{"compound": "Sr2SnSe5", "space_group": "P2_12_12", "method": "revPBE", "formation energy [eV/atom]": -1.12}
{"compound": "Ba3Tb2P4S16", "space_group": "Pbcn", "method": "SCAN", "formation energy [eV/atom]": -1.39}
{"compound": "SrSn2Se4", "space_group": "Fdd2", "method": "SCAN", "remark": "it relaxed far from the starting structure", "formation energy [eV/atom]": -0.90}
{"compound": "MnGa4", "space_group": "Im-3m", "method": "BLYP", "formation energy [eV/atom]": -0.15}